Computed values

1. a-SiO2 surface at a coverage of 4.1 OH/nm², band of the bend of OH bonded to Si (mixed with the motion of the slab's own bonds; the higher in wavenumber of 2 such; one mode per cell) at the reacting site before the step O-H* + Si2Cl6 → O-Si(SiCl3)Cl2* + HCl (SiCl3 = trichlorosilyl), A_cell = 1.5 nm²: rev-vdW-DF2 (remark: not checked against measurements; one small patch, and a learned potential made the glass; less sure, as it couples to atoms that were held) IR band intensity per simulation cell (electric field along the surface normal) 87 km/mol
2. H/Si(110) (H-capped everywhere but the reacting site), band of the bend of SiH bonded to three Si (8 modes per cell) beside the reacting site before the step GaCl3(g) → GaCl2* + Cl* (at two bonded surface atoms (bare Si and bare Si)), A_cell = 1.3 nm²: rev-vdW-DF2 (remark: not checked against measurements) IR band intensity per simulation cell (electric field along the surface normal) 4.6 km/mol